V3Au2 (space group I4/mmm, no. 139), (110) slab, t_film = 6.5 Å by DFT (PBEsol) -> density of states within about 0.2 eV of the Fermi level 0.777 states/eV per atom
1T-ZrTe2 (space group P-3m1) by rev-vdW-DF2 -> density of states within about 0.4 eV of the Fermi level 0.355 states/eV per atom
CaMgAuIn (space group C2/m, no. 12), (110) slab, t_film = 8.2 Å by hybrid DFT (HSE06) -> density of states within about 0.2 eV of the Fermi level 0.545 states/eV per atom
K2MgGeSe4, slab cut parallel to the (100) plane, roughly 12 angstroms thick, using the ordered phase's crystallographic axes, outermost selenium atoms replaced by sulfur by DFT (r2SCAN) -> ionization potential 5.97 eV
LaPtRhGe2, slab cut parallel to the (100) plane, roughly 8 angstroms thick, using the ordered phase's crystallographic axes, outermost platinum atoms replaced by nickel by optB88-vdW -> work function 3.99 eV
Zr2AlSi2 (space group C2/c, no. 15), (010) slab, t_film = 7.8 Å by rMS-RPBEl (remark: doubtful: it includes the strain energy of another functional's geometry) -> surface energy 1.66 J/m²
CdZn7S7Se (space group Pm, no. 6), neutral cadmium interstitial (Cd(i)), 32-atom supercell by r²SCAN0 -> computed gap between filled and empty levels 1.607 eV
ScFeZn4 (space group F-43m, no. 216) by DFT (PBEsol) -> density of states within about 0.4 eV of the Fermi level 0.560 states/eV per atom, spin polarisation near the Fermi level -86.01 %, largest spin moment on one atom 1.712 μB
ZnV2O4 (space group I4_1/amd, no. 141), ruthenium substitutional on vanadium (Ru(V)), sublattice concentration 1/8 by DFT (LDA) (remark: doubtful: it includes the strain energy of another functional's geometry) -> substitution energy 3.89 eV
SrMoF6 (space group I4/m), (110) surface, 8.7 Å film by DFT (r2SCAN) -> largest spin moment on one atom 1.711 μB
HfTiSb (space group P4/nmm), neutral Hf vacancy, 24-atom cell by DFT (r2SCAN) -> mean outward shift of the defect site's first shell of neighbours -0.107 Å, largest shift of a host atom 0.117 Å
La2Ce4CoSn2 (space group Amm2) by DFT (PBEsol) (remark: doubtful: the cell and its end members may not have kept one structure) -> energy of mixing from La6CoSn2 and Ce6CoSn2 in the P-62m structure 34.44 meV/atom
TlGaF6 (space group R-3, no. 148), silicon substitutional on gallium (Si(Ga)), sublattice concentration 1/4 by DFT (r2SCAN) -> substitution energy -2.38 eV
BaCaZnSb2 (space group Cmc21) by DD-r²SCANH -> computed widest gap near the Fermi level 0.745 eV, computed gap between filled and empty levels 0.745 eV
Hf2TaSi2 (space group P4/mbm, no. 127), (100) slab, t_film = 10.2 Å by DFT (r2SCAN) -> surface energy 2.80 J/m²
W2Mo8Cr (space group C2/m, no. 12), (100) slab, t_film = 15.3 Å by BEEF-vdW (remark: doubtful: it includes the strain energy of another functional's geometry) -> surface energy 3.57 J/m²
Cd2SnSe3S (space group P1, no. 1) by hybrid DFT (HSE06) -> mean distance from S to its 3 nearest neighbours 2.517 Å
Sr2SbSnP (space group P2_1/m, no. 11), (010) slab, t_film = 4.4 Å by DFT (r2SCAN) -> surface energy 0.53 J/m²
ordered Ge1.5Si1.5N4 (space group P-6, no. 174), carbon substitutional on germanium (C(Ge)), sublattice concentration 1/6 by WC -> computed widest gap near the Fermi level 2.412 eV, computed gap between filled and empty levels 2.412 eV
In2PbF4 (space group I4/mmm, no. 139), nanosheet, layer count 2 by HISS+SOC -> computed smallest direct gap 2.539 eV
Rh3CuZn2 (space group Cmmm) by DFT (PBEsol) (remark: without LO-TO splitting) -> top optical phonon 255 cm⁻¹
TaNi (space group P4/mmm), neutral Ta vacancy, 32-atom cell by vdW-DF3-opt1 -> density of states within about 0.4 eV of the Fermi level 0.949 states/eV per atom
La2PdPtSi2 (space group Pc, no. 7) by DFT (r2SCAN) -> mean distance from Pd to its 3 nearest neighbours 2.475 Å, mean distance from Pt to its 3 nearest neighbours 2.435 Å
NpSeO5, nanosheet by PBEsol+U -> ionization potential 7.26 eV
TaV5C6 (space group C2/m), (010) surface, 4.4 Å film by PET-OMAD-S (machine-learned potential) -> surface energy 3.39 J/m²
ordered La4Ge2.5Sn0.5 (space group I-4, no. 82), neutral germanium interstitial (Ge(i)), vs. pure elements, 28 atoms/cell by SevenNet-0 (machine-learned potential) -> defect formation energy 0.16 eV
CoNi2 (space group Immm) by HISS -> net moment 1.11 μB per atom
Ag2Hg6BiSbO12 (space group R-3, no. 148) by DFT (PBEsol) (remark: doubtful: the cell and its end members may not have kept one structure) -> energy of mixing from AgHg3SbO6 and AgHg3BiO6 in the R-3c structure 1.039 meV/atom
CdHg2Zn2Se5 (space group Imm2, no. 44), (100) slab, t_film = 6.2 Å by r²SCAN+rVV10 -> surface energy 0.45 J/m²
ZnGeO3 (space group Pnma), (100) surface, 5.1 Å film by r²SCAN+SOC -> computed band gap 2.01 eV
CuAgZn4Al2Se8 (space group Cm, no. 8) by DFT (r2SCAN) -> volume 23.1 Å³ per atom
ScCu2Ga3 (space group P6/mmm) by mBEEF -> density of states within about 0.4 eV of the Fermi level 0.290 states/eV per atom